DFT results

formula	symmetry	system	method	remark	result
CF2 on bare germanium(111), (2×2) with adatoms and rest atoms	-	undissociated, 0.60 molecules/nm²	r2SCAN+rVV10	at best metastable, as a reacted form is lower in r2SCAN+rVV10; a bond of the surface opens	shortest bond from adsorbate C to surface Ge 2.04 Å; largest-magnitude change in C-F bond length on adsorption (signed) 0.075 Å
HF-dosed β-Si3N4(0001) with 6.0 nm⁻² OH and 6.0 nm⁻² NH, at HF coverage 5.3 nm⁻²	-	1.50 nm² surface cell	r2SCAN+rVV10	a rebuilt layer, which a real surface needn't reach; from a provisional projection; the starting surface has a lower form	arithmetic mean of the F-Si ICOHP over added F atoms bonded to 1 Si -8.69 eV; avg. F-Si bond order from ICOBI, added F on 1 Si 0.64
palladium monosilicide (PdSi)	Pnma	freestanding 0.45-nm-diameter nanowire oriented along the [100] direction, Pd3Si3 per period, 6 atoms in total	PBEsol on rescaled r2SCAN geometries	not checked against measurements; partly reconstructed from the ideal cut	E − E_bulk per atom at 0 K 1.466 eV atom⁻¹; excess energy per unit nominal surface area at 0 K 1.81 J/m²
Ta3N5 (amorphous)	-	reaction Ta-N + H2 → Ta-H + H-N of one molecule with one Ta-N bond, at one 2.2 Å bond picked for a low transition state, with the attacked Ta bonded to 6 N, and the leaving N to 4 Ta at angles of 96°, 98° and 160° to the bond, with the molecule beside it, before it reacts	r2SCAN+rVV10	a learned potential made the glass	Ta–N distance for the scissile bond (attacked to departing atom) 2.22 Å; distance of the molecule's attacking hydrogen atom from the attacked tantalum atom 3.24 Å; distance of the transferred hydrogen from the incoming molecule's attacking hydrogen 0.77 Å; distance between the leaving-group nitrogen and the transferring hydrogen 2.09 Å
CH3CH2OH adsorbed on Ru(0001) precovered with 4.9 C2H5 per nm²	-	1.02 nm² cell	rev-vdW-DF2	the layer has a lower arrangement that the search missed; the search may have missed a lower arrangement of the layer	shortest O–Ru bond length between adsorbate and surface 2.34 Å; longest C–H bond in the adsorbed species 1.11 Å; d(C–C) in the adsorbate 1.51 Å; C-O bond length of the adsorbed species 1.45 Å; O-H bond length of the adsorbed species 0.99 Å
4H-carborundum	-	vanadium substitutional on silicon neighboring a beryllium substitutional on silicon, 4H polytype, charge -2, spin 1/2, on the hexagonal site of Si and the quasi-cubic site of Si, about Cs symmetry, nucleus: Si with 4 C at 1.87 to 1.91 Å, 3.21 Å from the atom with the most spin, mean of 2 alike	PBEsol on HSE06 geometries	-	∫(ρ↑ − ρ↓) dV over the atom's Voronoi cell 0.013 electrons
(NH2 + H)/GaN(10-10) at full coverage (one NH2 atop each surface Ga, one H atop each surface N)	-	band of the bend of NH bonded to Ga and Hf (one mode per cell) at the reacting site after the step N-H* + HfCl4 → N-HfCl3* + HCl, cell area 1.0 nm²	r2SCAN+rVV10	not checked against measurements; the product may have lower forms	IIR per cell (E ⊥ surface) 42 km/mol
a-In–Ga–Zn–O with cation ratio In:Ga:Zn = 3:1:2	-	Zn atom (bonded to 4 O; 3.39 Å from the defect) at an O vacancy (charge +2; the missing O was bonded to 1 In, 2 Ga and 1 Zn; nearest metals Zn at 2.2 Å, Ga at 2.3 Å, Ga at 2.4 Å, In at 2.5 Å and Zn at 3.4 Å)	HSE06 on r2SCAN geometries	such values missed their lab check; a learned potential made the glass	nuclear quadrupole coupling constant C_Q of ⁶⁷Zn 30.0 MHz